First-principles data

[r2SCAN+U+rVV10] CrAuI4 (#15): site moments (Au) = -0.04 μB, site moments (Cr) = 3.24 μB